r2SCAN meta-GGA predicts that Ga substituting for Al (next to 2 Co and 6 Fe) in FeCoAl2 (Pmma) (1 in 16) (remark: doubtful: the cells may be in different spin or electronic states, so their differences needn't come from the stated change) has a substitution energy of 0.09 eV.

HSE06 hybrid DFT predicts that the (110) surface of Fe4RhPd4 (I4/mmm) (11.2 Å film) has a DOS near EF (about ±0.2 eV) of 0.323 states/eV per atom, a spin polarization P close to the Fermi level of -33.57 % and a maximum site-projected spin moment of 3.575 μB.

MACE-MPA-0 (machine-learned potential) gives hexagonal Zr3O (P6322, #182) a formation energy per atom of -1.43 eV/atom.

DFT-LDA predicts that cubic ScHfIrCo (110) (F-43m, #216) (9.0 Å film) (remark: doubtful: it includes the strain energy of another functional's geometry) has an E_surf of 2.15 J m⁻².